At the DFT (PBEsol) level, HfOsP [P-62m] (remark: not checked against measurements; the lattice has imaginary phonons at 295 K in one or more functionals) shows a (ρ₀λ)_a, constant mean free path of 32.5 ×10⁻¹⁶ Ω m², a resistivity–mean free path product for transport along c, constant-λ approximation of 7.49 ×10⁻¹⁶ Ω m² and a (ρ₀λ)_avg, average over transport directions, constant mean free path of 15.4 ×10⁻¹⁶ Ω m².
According to DFT (PBEsol), La3Rh4Ge4 [Immm] (r2SCAN structure, axes a < b < c) has a (ρ₀λ)_a, constant mean free path of 16.5 ×10⁻¹⁶ Ω m², a product of bulk resistivity and electron mean free path for current along b, with constant mean free path of 20.2 ×10⁻¹⁶ Ω m², a resistivity–mean free path product for transport along c, constant-λ approximation of 42.8 ×10⁻¹⁶ Ω m² and a resistivity × mean free path (constant MFP, based on direction-averaged conductivity) of 22.5 ×10⁻¹⁶ Ω m².
According to DFT (PBEsol), Li2Sn5 [P4/mbm] (r2SCAN structure) has a (ρ₀λ)_a, constant mean free path of 9.89 ×10⁻¹⁶ Ω m², a resistivity–mean free path product for transport along c, constant-λ approximation of 9.42 ×10⁻¹⁶ Ω m² and a resistivity × mean free path (constant MFP, based on direction-averaged conductivity) of 9.73 ×10⁻¹⁶ Ω m².